Calculations on a (010) slab of K2TeOF4 (Cmcm) (outermost layer K, subsurface TeF4, from the bulk band edges) with DFT-HSE06 yield an E_vac − E_CBM of 0.08 eV. With DFT-HSE06, we obtain for a (0001) slab of CaCuAs (P63/mmc) (outermost layer a half layer of Ca, subsurface CuAs, from the bulk band edges) (remark: The ionisation energy lies outside the usual range, so it may be wrong) an E_vac − E_CBM of 0.87 eV. With DFT-HSE06, we obtain for a (011) slab of CuV2O6 (copper metavanadate) (P-1) (outermost layer O, subsurface V, from the bulk band edges) an E_vac − E_CBM of 6.41 eV. With DFT-HSE06, we obtain for a (010) slab of WO3 (tungsten(VI) oxide) (Pbcm) (outermost layer a half layer of O, subsurface a half layer of O and W, from the bulk band edges) an E_vac − E_CBM of 5.94 eV. Experimentally, WO3 (P21/c) has an electron affinity of 6.4 eV. Calculations on the (010) surface of PbTi2O6 (C2/m) (ending in PbTi2O6 over PbTi2O6, from the bulk band edges) with DFT-r2SCAN yield an E_vac − E_CBM of 5.88 eV. Calculations on a (120) slab of wurtz-stannite Cu2MnSiS4 (outermost layer CuS, subsurface MnS and S, from the bulk band edges) with DFT-HSE06 yield an E_vac − E_CBM of 2.94 eV. With DFT-HSE06, we obtain for the (111) surface of HgF2 (Fm-3m) (ending in F over Hg, from the bulk band edges) an E_vac − E_CBM of 6.44 eV. With DFT-r2SCAN, we obtain for a (010) slab of BaVO2(PO4) (P21/c) (outermost layer O, subsurface Ba, from the bulk band edges) an E_vac − E_CBM of 3.96 eV. Calculations on a (021) slab of α-PbO2-type germania (Pbcn) (outermost layer O, subsurface O and Ge, from the bulk band edges) with DFT-r2SCAN yield an E_vac − E_CBM of 5.95 eV. With DFT-r2SCAN, we obtain for a (001) slab of CaScS2F (P4/nmm) (outermost layer S, subsurface Sc, from the bulk band edges) an E_vac − E_CBM of 5.05 eV. With r2SCAN+U, we obtain for a (110) slab of Sr2MnTiO6 (Fm-3m) (outermost layer a half layer of O, subsurface Sr2MnTiO2, from the bulk band edges) an E_vac − E_CBM of 4.87 eV. Calculations on a (010) slab of VO2 (vanadium dioxide) (Pca21) (outermost layer O, subsurface V, O and O, from the bulk band edges) with DFT-HSE06 yield an E_vac − E_CBM of 5.64 eV.